Simulation summary

r2SCAN+rVV10//rev-vdW-DF2 run on reaction Si2H6* → 2 SiH3* on Si-terminated C54-TiSi2(111) precovered with 5.9 I per nm², A = 1.36 nm² (remark: the same calculation in rev-vdW-DF2 missed its lab check on clean surfaces' barriers; the surface itself rearranges; the layer has a lower arrangement that the search missed; the saddle has no imaginary mode on a rigid slab; the layer rearranges into a higher form than its reference, and a lower one may exist) finished: reverse activation barrier from the separately adsorbed products = 1.72 eV